Crystal & Space group & Theory & V/N [Å^3/atom] \\
\hline
Sr2CuNiCoFeN4 & P4mm & r²SCAN & 13.9 \\